Relaxed structures from a DFT study of Al on Si's site at the 90° Shockley partial in Si (Fd-3m)

They can include metastable forms and reference structures, such as a clean host or a free molecule. Learned potentials proposed many of the starting structures, and made any amorphous part.

The defect in the dipole's cell (AlSi575, charge -1), relaxed in r2SCAN:
576
Lattice="18.8433 -18.9121 -0.0004 21.0148 18.9121 -0.0003 0 0 15.3992" pbc="T T T"
Si 23.082 -12.99 0.045
Si 18.671 -12.199 0.042
Si 25.254 -12.158 0.036
Si 11.932 -9.846 0.035
Si 18.639 -9.839 -0.002
Si 14.17 -9.046 0.001
Si 9.704 -5.786 0.049
Si 30.719 5.799 0.049
Si 28.508 9.858 0.026
Si 15.17 12.168 0.035
Si 21.005 -16.15 0.106
Si 16.554 -15.346 0.097
Si 16.456 -12.986 0.052
Si 7.474 -6.655 0.055
Si 9.696 -3.37 0.069
Si 31.778 -2.887 0.128
Si 5.063 -2.749 0.113
Si 35.357 2.762 0.112
Si 8.646 2.896 0.128
Si 30.729 3.382 0.069
Si 4.338 3.57 0.103
Si 32.949 6.667 0.054
Si 21.75 12.206 0.052
Si 17.345 12.999 0.051
Si 23.965 12.995 0.055
Si 17.242 15.353 0.104
Si 23.866 15.356 0.099
Si 19.413 16.177 0.101
Si 37.94 -0.383 0.195
Si 2.478 0.405 0.199
Si 4.736 -0.392 0.265
Si 35.684 0.407 0.264
Si 31.335 -0.609 0.534
Si 9.088 0.618 0.533
Si 29.064 -0.619 1.422
Si 11.358 0.627 1.421
Si 15.745 -0.395 1.686
Si 22.417 -0.384 1.748
Si 18.008 0.397 1.747
Si 24.681 0.406 1.687
Si 26.372 -5.925 1.839
Si 26.435 -3.587 1.799
Si 13.149 -3.472 1.822
Si 19.902 -3.539 1.822
Si 28.649 -2.9 1.782
Si 15.45 -2.74 1.815
Si 22.139 -2.733 1.811
Si 18.288 2.746 1.811
Si 24.974 2.751 1.816
Si 11.775 2.909 1.781
Si 27.275 3.485 1.822
Si 13.989 3.595 1.799
Si 20.524 3.558 1.821
Si 14.053 5.934 1.838
Si 15.295 -9.836 1.931
Si 21.947 -9.842 1.916
Si 28.519 -9.798 1.862
Si 17.527 -9.052 1.918
Si 24.142 -9.036 1.905
Si 30.74 -6.788 1.857
Si 17.56 -6.689 1.874
Si 24.166 -6.693 1.862
Si 13.084 -5.853 1.879
Si 19.793 -5.898 1.864
Si 20.635 5.917 1.868
Si 27.336 5.866 1.879
Si 16.258 6.704 1.863
Si 22.878 6.697 1.852
Si 9.686 6.798 1.857
Si 22.927 9.043 1.873
Si 16.267 9.051 1.892
Si 11.902 9.807 1.862
Si 18.458 9.844 1.921
Si 25.138 9.837 1.91
Si 17.693 -16.14 2.03
Si 19.891 -15.347 2.023
Si 13.091 -13.013 1.985
Si 19.786 -12.992 1.973
Si 15.318 -12.206 1.971
Si 21.983 -12.197 1.963
Si 10.815 -9.024 1.961
Si 10.826 -6.619 1.962
Si 32.919 -5.983 1.967
Si 6.31 -5.889 1.985
Si 32.859 -3.651 2.04
Si 6.244 -3.514 2.024
Si 34.988 -2.758 2.039
Si 8.464 -2.649 2.03
Si 31.959 2.66 2.031
Si 5.437 2.772 2.038
Si 34.179 3.527 2.024
Si 7.566 3.662 2.041
Si 7.507 5.993 1.967
Si 29.595 6.631 1.961
Si 29.61 9.037 1.961
Si 18.449 12.203 1.966
Si 25.098 12.212 1.976
Si 20.639 13.027 1.979
Si 20.524 15.373 2.011
Si 22.729 16.154 2.032
Si 1.408 -0.398 2.118
Si 39.014 0.413 2.117
Si 34.62 -0.411 2.213
Si 5.804 0.426 2.212
Si 8.084 -0.311 2.393
Si 32.34 0.322 2.393
Si 12.37 -0.308 3.416
Si 28.05 0.315 3.417
Si 25.756 -0.397 3.586
Si 14.663 0.4 3.586
Si 29.653 -3.748 3.733
Si 16.553 -3.537 3.746
Si 23.205 -3.528 3.739
Si 18.815 -2.748 3.743
Si 25.428 -2.74 3.715
Si 12.022 -2.648 3.74
Si 19.085 -0.397 3.679
Si 21.341 0.414 3.679
Si 14.991 2.74 3.715
Si 28.398 2.657 3.739
Si 21.611 2.765 3.743
Si 17.209 3.527 3.739
Si 23.873 3.556 3.746
Si 10.772 3.757 3.733
Si 18.639 -9.84 3.847
Si 25.225 -9.824 3.834
Si 20.853 -9.046 3.836
Si 27.422 -9.05 3.789
Si 14.198 -6.665 3.808
Si 20.886 -6.688 3.793
Si 27.427 -6.73 3.768
Si 29.646 -6.053 3.77
Si 16.453 -5.899 3.794
Si 23.1 -5.885 3.782
Si 17.315 5.876 3.781
Si 23.965 5.92 3.793
Si 10.78 6.062 3.77
Si 12.999 6.739 3.769
Si 19.514 6.693 3.792
Si 26.222 6.68 3.808
Si 19.517 9.033 3.835
Si 13.002 9.06 3.789
Si 15.198 9.833 3.835
Al 21.787 9.852 3.846
Si 16.554 -15.346 3.947
Si 16.455 -12.987 3.901
Si 23.082 -12.99 3.895
Si 18.671 -12.2 3.892
Si 25.255 -12.157 3.885
Si 11.931 -9.846 3.885
Si 14.17 -9.046 3.851
Si 7.47 -6.656 3.904
Si 9.701 -5.788 3.899
Si 9.693 -3.372 3.919
Si 30.728 3.382 3.918
Si 30.717 5.799 3.898
Si 32.948 6.667 3.904
Si 26.247 9.062 3.85
Si 28.488 9.856 3.884
Si 15.172 12.167 3.886
Si 21.745 12.271 3.898
Si 17.346 13 3.895
Si 23.96 13.02 3.902
Si 23.885 15.371 3.947
Si 21.006 -16.15 3.956
Si 31.779 -2.887 3.978
Si 5.074 -2.733 3.962
Si 37.942 -0.39 4.049
Si 2.48 0.406 4.049
Si 35.357 2.76 3.961
Si 8.646 2.897 3.978
Si 4.339 3.57 3.954
Si 17.243 15.353 3.954
Si 19.418 16.166 3.956
Si 4.742 -0.382 4.115
Si 35.686 0.405 4.114
Si 31.335 -0.609 4.384
Si 9.088 0.619 4.384
Si 29.065 -0.619 5.271
Si 11.358 0.628 5.271
Si 15.745 -0.395 5.536
Si 24.681 0.406 5.536
Si 26.435 -3.587 5.648
Si 28.649 -2.9 5.631
Si 22.417 -0.384 5.597
Si 18.009 0.397 5.598
Si 11.775 2.909 5.632
Si 13.989 3.595 5.648
Si 28.519 -9.798 5.711
Si 30.74 -6.788 5.707
Si 17.56 -6.689 5.723
Si 24.165 -6.693 5.711
Si 13.084 -5.853 5.729
Si 19.793 -5.898 5.713
Si 26.372 -5.925 5.689
Si 13.149 -3.472 5.672
Si 19.902 -3.539 5.672
Si 15.45 -2.74 5.665
Si 22.139 -2.733 5.66
Si 18.289 2.746 5.66
Si 24.974 2.751 5.664
Si 27.275 3.485 5.672
Si 20.525 3.559 5.672
Si 14.053 5.934 5.69
Si 20.635 5.919 5.707
Si 27.337 5.866 5.727
Si 16.258 6.704 5.71
Si 22.876 6.701 5.741
Si 9.686 6.798 5.707
Si 11.902 9.807 5.712
Si 13.091 -13.014 5.834
Si 19.786 -12.992 5.823
Si 15.318 -12.206 5.82
Si 21.983 -12.196 5.813
Si 15.295 -9.836 5.78
Si 21.947 -9.842 5.766
Si 17.527 -9.052 5.767
Si 10.814 -9.024 5.81
Si 24.142 -9.036 5.754
Si 10.826 -6.619 5.811
Si 32.919 -5.983 5.816
Si 6.31 -5.888 5.835
Si 7.507 5.993 5.816
Si 29.595 6.631 5.811
Si 22.929 9.049 5.811
Si 29.61 9.037 5.81
Si 16.265 9.051 5.768
Si 18.457 9.844 5.76
Si 25.139 9.839 5.8
Si 18.448 12.204 5.811
Si 25.099 12.214 5.815
Si 20.638 13.031 5.822
Si 17.693 -16.14 5.88
Si 19.891 -15.347 5.873
Si 32.859 -3.651 5.89
Si 6.244 -3.514 5.873
Si 34.988 -2.758 5.889
Si 8.464 -2.649 5.882
Si 31.959 2.66 5.88
Si 5.437 2.772 5.891
Si 34.179 3.526 5.873
Si 7.566 3.662 5.891
Si 20.524 15.376 5.886
Si 22.729 16.155 5.878
Si 1.409 -0.398 5.968
Si 39.013 0.412 5.968
Si 34.62 -0.411 6.063
Si 5.805 0.427 6.066
Si 8.085 -0.31 6.244
Si 32.339 0.322 6.243
Si 12.375 -0.303 7.267
Si 28.051 0.314 7.266
Si 25.756 -0.397 7.435
Si 14.67 0.407 7.436
Si 19.085 -0.398 7.529
Si 21.341 0.41 7.529
Si 27.421 -9.051 7.638
Si 20.886 -6.688 7.643
Si 27.426 -6.731 7.618
Si 29.645 -6.053 7.62
Si 16.453 -5.9 7.643
Si 23.1 -5.885 7.631
Si 29.652 -3.748 7.582
Si 16.553 -3.537 7.596
Si 23.204 -3.529 7.589
Si 18.815 -2.749 7.593
Si 25.428 -2.74 7.564
Si 12.025 -2.645 7.59
Si 28.399 2.656 7.588
Si 15 2.751 7.565
Si 21.611 2.761 7.592
Si 17.222 3.542 7.588
Si 23.878 3.536 7.604
Si 10.772 3.757 7.583
Si 17.327 5.899 7.63
Si 23.975 5.893 7.647
Si 10.778 6.062 7.621
Si 12.996 6.739 7.619
Si 19.542 6.704 7.638
Si 12.99 9.06 7.645
Si 23.081 -12.99 7.745
Si 18.671 -12.199 7.741
Si 25.254 -12.158 7.735
Si 11.932 -9.846 7.734
Si 18.639 -9.839 7.696
Si 25.224 -9.824 7.684
Si 14.17 -9.046 7.7
Si 20.853 -9.046 7.685
Si 14.199 -6.665 7.658
Si 9.705 -5.786 7.749
Si 30.719 5.799 7.747
Si 26.226 6.677 7.66
Si 19.575 9.064 7.676
Si 26.275 9.061 7.706
Si 15.182 9.834 7.692
Si 21.8 9.843 7.705
Si 28.508 9.858 7.743
Si 15.169 12.169 7.737
Si 21.75 12.208 7.734
Si 17.345 12.999 7.74
Si 23.965 12.996 7.748
Si 21.005 -16.15 7.806
Si 16.554 -15.346 7.797
Si 16.456 -12.986 7.751
Si 7.474 -6.654 7.753
Si 9.696 -3.37 7.77
Si 31.778 -2.887 7.827
Si 5.063 -2.748 7.811
Si 35.357 2.762 7.811
Si 8.646 2.897 7.829
Si 30.729 3.382 7.768
Si 4.338 3.57 7.805
Si 32.949 6.667 7.753
Si 17.242 15.353 7.804
Si 23.867 15.357 7.795
Si 19.413 16.177 7.813
Si 37.94 -0.383 7.903
Si 2.478 0.405 7.899
Si 4.736 -0.392 7.964
Si 35.683 0.407 7.965
Si 31.335 -0.609 8.233
Si 9.089 0.619 8.234
Si 29.065 -0.62 9.121
Si 11.36 0.629 9.121
Si 15.746 -0.393 9.386
Si 22.418 -0.386 9.447
Si 18.009 0.398 9.447
Si 24.683 0.398 9.389
Si 26.371 -5.926 9.538
Si 26.434 -3.589 9.497
Si 13.15 -3.471 9.522
Si 19.903 -3.539 9.522
Si 28.648 -2.901 9.481
Si 15.451 -2.739 9.515
Si 22.139 -2.735 9.511
Si 18.288 2.747 9.509
Si 24.979 2.74 9.52
Si 11.777 2.911 9.481
Si 27.278 3.482 9.523
Si 13.992 3.597 9.498
Si 20.525 3.553 9.521
Si 14.055 5.936 9.539
Si 15.297 -9.835 9.629
Si 21.946 -9.843 9.615
Si 28.514 -9.799 9.564
Si 17.528 -9.052 9.616
Si 24.141 -9.037 9.603
Si 30.738 -6.788 9.558
Si 17.561 -6.689 9.573
Si 24.165 -6.694 9.561
Si 13.086 -5.851 9.579
Si 19.794 -5.898 9.563
Si 20.632 5.913 9.56
Si 27.34 5.863 9.578
Si 16.261 6.705 9.56
Si 22.868 6.701 9.571
Si 9.684 6.797 9.558
Si 16.281 9.05 9.604
Si 22.894 9.068 9.624
Si 11.895 9.808 9.566
Si 25.131 9.846 9.629
Si 18.481 9.852 9.61
Si 17.693 -16.138 9.73
Si 19.891 -15.346 9.723
Si 13.092 -13.014 9.684
Si 19.785 -12.991 9.673
Si 15.319 -12.206 9.669
Si 21.982 -12.196 9.663
Si 10.822 -9.023 9.664
Si 10.829 -6.618 9.662
Si 32.917 -5.982 9.666
Si 6.316 -5.887 9.684
Si 32.857 -3.65 9.741
Si 6.242 -3.515 9.723
Si 34.986 -2.759 9.738
Si 8.463 -2.649 9.731
Si 31.96 2.659 9.729
Si 5.436 2.768 9.739
Si 34.18 3.526 9.723
Si 7.565 3.66 9.741
Si 7.505 5.991 9.667
Si 29.599 6.63 9.662
Si 29.621 9.036 9.665
Si 18.442 12.207 9.661
Si 25.103 12.218 9.668
Si 20.641 13.001 9.668
Si 20.53 15.359 9.723
Si 22.728 16.152 9.729
Si 1.407 -0.4 9.817
Si 39.014 0.415 9.819
Si 34.619 -0.412 9.913
Si 5.802 0.421 9.913
Si 8.084 -0.311 10.093
Si 32.339 0.322 10.093
Si 12.375 -0.303 11.116
Si 28.052 0.312 11.116
Si 25.759 -0.406 11.286
Si 14.67 0.408 11.286
Si 29.65 -3.748 11.432
Si 16.554 -3.536 11.446
Si 23.205 -3.531 11.439
Si 18.816 -2.748 11.443
Si 25.429 -2.746 11.415
Si 12.025 -2.645 11.439
Si 19.085 -0.397 11.379
Si 21.342 0.411 11.378
Si 28.402 2.654 11.438
Si 15 2.751 11.415
Si 21.611 2.762 11.442
Si 17.223 3.542 11.439
Si 23.875 3.547 11.446
Si 10.773 3.757 11.432
Si 18.639 -9.84 11.547
Si 25.221 -9.825 11.534
Si 27.415 -9.05 11.488
Si 20.853 -9.047 11.536
Si 14.201 -6.664 11.508
Si 20.885 -6.689 11.493
Si 27.425 -6.73 11.468
Si 29.643 -6.053 11.47
Si 16.455 -5.899 11.493
Si 23.1 -5.887 11.482
Si 17.326 5.899 11.481
Si 23.97 5.911 11.492
Si 10.779 6.063 11.47
Si 12.998 6.74 11.468
Si 19.542 6.702 11.492
Si 26.226 6.677 11.507
Si 13.001 9.06 11.489
Si 19.571 9.061 11.535
Si 15.199 9.834 11.534
Si 21.789 9.849 11.546
Si 16.554 -15.344 11.646
Si 16.455 -12.985 11.601
Si 23.081 -12.992 11.594
Si 18.671 -12.199 11.591
Si 25.253 -12.159 11.585
Si 11.94 -9.846 11.584
Si 14.176 -9.045 11.551
Si 7.474 -6.655 11.604
Si 9.705 -5.787 11.598
Si 9.695 -3.37 11.619
Si 30.731 3.381 11.618
Si 30.721 5.797 11.598
Si 32.952 6.667 11.603
Si 26.256 9.06 11.551
Si 28.497 9.858 11.584
Si 15.17 12.168 11.586
Si 21.75 12.211 11.592
Si 17.344 13 11.595
Si 23.967 12.996 11.601
Si 23.866 15.357 11.647
Si 21.005 -16.152 11.656
Si 31.776 -2.886 11.678
Si 5.063 -2.75 11.662
Si 37.943 -0.392 11.749
Si 2.477 0.403 11.749
Si 35.358 2.76 11.661
Si 8.646 2.897 11.678
Si 4.338 3.568 11.653
Si 17.241 15.353 11.654
Si 19.418 16.162 11.656
Si 4.735 -0.393 11.814
Si 35.686 0.403 11.814
Si 31.334 -0.608 12.084
Si 9.089 0.618 12.084
Si 29.064 -0.619 12.972
Si 11.36 0.629 12.971
Si 15.746 -0.393 13.236
Si 24.683 0.398 13.232
Si 26.434 -3.589 13.35
Si 28.648 -2.901 13.332
Si 22.418 -0.386 13.297
Si 18.009 0.398 13.297
Si 11.777 2.91 13.331
Si 13.992 3.597 13.348
Si 28.514 -9.799 13.409
Si 30.738 -6.788 13.406
Si 17.561 -6.689 13.423
Si 24.165 -6.693 13.412
Si 13.086 -5.851 13.428
Si 19.794 -5.898 13.413
Si 26.371 -5.926 13.39
Si 13.15 -3.471 13.372
Si 19.903 -3.539 13.372
Si 15.451 -2.739 13.365
Si 22.139 -2.735 13.36
Si 18.288 2.747 13.36
Si 24.979 2.74 13.359
Si 27.278 3.482 13.37
Si 20.525 3.553 13.372
Si 14.054 5.936 13.389
Si 20.632 5.913 13.414
Si 27.34 5.863 13.427
Si 16.261 6.705 13.412
Si 22.868 6.701 13.424
Si 9.684 6.797 13.406
Si 11.896 9.808 13.408
Si 13.092 -13.014 13.534
Si 19.785 -12.991 13.522
Si 15.319 -12.206 13.52
Si 21.982 -12.196 13.513
Si 15.297 -9.835 13.481
Si 21.946 -9.843 13.466
Si 17.528 -9.052 13.467
Si 10.823 -9.023 13.507
Si 24.141 -9.037 13.455
Si 10.829 -6.618 13.511
Si 32.917 -5.982 13.516
Si 6.315 -5.888 13.535
Si 7.506 5.991 13.516
Si 29.599 6.63 13.509
Si 16.281 9.049 13.455
Si 29.622 9.036 13.505
Si 22.893 9.067 13.459
Si 25.131 9.845 13.481
Si 18.481 9.851 13.471
Si 18.442 12.207 13.515
Si 25.103 12.217 13.522
Si 20.641 13.001 13.529
Si 17.693 -16.138 13.578
Si 19.891 -15.346 13.572
Si 32.857 -3.65 13.589
Si 6.242 -3.515 13.574
Si 34.986 -2.759 13.589
Si 8.463 -2.649 13.581
Si 31.96 2.659 13.58
Si 5.436 2.768 13.589
Si 34.18 3.526 13.572
Si 7.565 3.66 13.59
Si 20.53 15.358 13.574
Si 22.728 16.151 13.581
Si 1.407 -0.4 13.668
Si 39.014 0.415 13.665
Si 34.619 -0.411 13.763
Si 5.802 0.421 13.763
Si 8.083 -0.311 13.942
Si 32.339 0.322 13.942
Si 12.375 -0.303 14.966
Si 28.05 0.314 14.967
Si 25.756 -0.397 15.136
Si 14.669 0.407 15.136
Si 19.085 -0.398 15.228
Si 21.341 0.41 15.228
Si 27.421 -9.051 15.338
Si 20.886 -6.688 15.343
Si 27.426 -6.731 15.319
Si 29.645 -6.053 15.32
Si 16.453 -5.9 15.343
Si 23.1 -5.885 15.332
Si 29.652 -3.748 15.283
Si 16.553 -3.537 15.296
Si 23.205 -3.529 15.289
Si 18.815 -2.749 15.292
Si 25.428 -2.74 15.265
Si 12.025 -2.645 15.288
Si 28.399 2.656 15.289
Si 14.999 2.751 15.265
Si 21.611 2.761 15.293
Si 17.222 3.542 15.289
Si 23.878 3.536 15.286
Si 10.772 3.757 15.282
Si 17.327 5.899 15.333
Si 23.976 5.891 15.336
Si 10.778 6.062 15.319
Si 12.996 6.739 15.318
Si 19.542 6.703 15.345
Si 12.991 9.06 15.333
Si 25.224 -9.824 15.384
Si 20.853 -9.046 15.386
Si 14.199 -6.665 15.358
Si 26.227 6.677 15.355
Si 19.576 9.063 15.394
Si 26.276 9.061 15.395
Si 15.184 9.833 15.378
Si 21.8 9.842 15.388
